DFT results

trigonal ordered Hf0.5Zr0.5S0.5Se1.5 [P3m1], +1.5% equibiaxial strain in (0001), other strain components zero by r²SCAN -> theoretical band gap 0.71 eV
4H-SZn, initial space group P63mc, form 1 by GLLB-SC -> theoretical band gap 3.51 eV [experiment: band gap 3.85 eV (4H)]